First-principles data

At the DFT (PBEsol) level, CrNi5 (space group P4/mmm, #123) shows a total magnetic moment per atom of 0.33 μB/atom.
According to r2SCAN meta-GGA, Cu3Si2 (space group C2/m, #12) has a ΔH_f of 0.10 eV atom⁻¹.
According to PET-OMat-S (machine-learned potential), SrLaAg2As2 (space group P-3m1, #164) has a Hill-averaged shear modulus G_H of 29.70 GPa, a Hill-averaged Young's modulus of 75.54 GPa, a C11 of 113.7 GPa, a C12 of 46.04 GPa, a C13 of 34.87 GPa and a C33 of 63.38 GPa.
According to r2SCAN meta-GGA, Ag3NbSe3Te (space group R3m, #160) has an ε(0) of 6.1.
At the HSE06 hybrid DFT level, Fr2MoAgBr6 (space group Fm-3m) shows a cell parameter a of 11.05 Å, a density of 5.557 g/cm³ and a mean nearest-neighbour distance of 2.904 Å.
According to DFT-LDA, InGa3AsN3 (space group Pm) (remark: doubtful: it includes the strain energy of another functional's geometry) has a formation energy referenced to the Pm phases of InGa3As4 and InGa3N4 of 156.9 meV/atom.
At the r2SCAN meta-GGA level, InAl3AsSb3 (space group R3m, #160) shows a cell parameter a of 4.345 Å, a lattice parameter c of 42.72 Å, a density of 4.536 g/cm³ and a mean nearest-neighbour distance of 2.618 Å.
At the PET-OMAD-S (machine-learned potential) level, WMo3C4 (space group P-6m2, #187) (remark: without LO-TO splitting) shows an ω_max(Γ) of 678 1/cm.
At the HSE06 hybrid DFT level, NbIrCuAl (space group F-43m) shows a Poisson's ratio (Voigt–Reuss–Hill average) of 0.389.
According to DFT (PBEsol), Cd2Be5Te7 (space group R3m, #160) has a ΔH_f of -0.29 eV atom⁻¹.
At the r2SCAN meta-GGA level, YBiO3 (space group R3c, #161) shows an ε(0) of 24.1.
At the DFT-LDA level, SrInO3 (space group Pm-3m, #221) shows a near-Fermi-level density of states (DOS, window half-width ≈ 0.4 eV) of 0.677 states/eV per atom and a highest Γ-point phonon frequency of the simulation cell of 731.1 1/cm.
According to HSE06 hybrid DFT, CsK3Ag2Sb2 (space group Pm, #6) has a mean interatomic distance between potassium and its 15 nearest neighbouring atoms of 4.024 Å and a mean interatomic distance between cesium and its 15 nearest neighbouring atoms of 4.020 Å.
According to r²SCAN+SOC, BaCaS2 (space group R-3m, #166) has a calculated smallest valence-to-conduction band gap at the same k-point of 2.918 eV.
According to HSE06 hybrid DFT, NbMo2Se2Te4 (space group P-6m2, #187) has a near-Fermi-level density of states (DOS, window half-width ≈ 0.2 eV) of 0.424 states/eV per atom.
At the PBEsol+SOC level, Cs2LiMoF6 (space group Fm-3m, #225) shows a largest single-site spin moment (m_max) of 2.500 μ_B and a largest magnitude of the atomic orbital moment μ_L of 0.078 μ_B.